At the PBEsol level, O at the Σ5 (001) twist GB in fcc Cu (solute coverage of one atom per 0.64 nm²) (remark: the same calculation in r2SCAN missed its lab check) shows a ΔE_seg for the lowest-energy segregation site, bulk Cu interstitial reference (negative = attractive) of -0.82 eV.